Simulation summary

HSE12s predicts that MnPt3Ni4 (P4/mmm) (+1% biaxial strain in the (001) plane) (remark: not the ground state) has a net magnetic moment μ of 1.2 Bohr magnetons per atom.
GGA-PBEsol gives BaSrCrSnO$_6$ (F$\bar{4}$3m) (-1.5% biaxial strain parallel to (001)) a net magnetic moment μ of 0.2 Bohr magnetons per atom.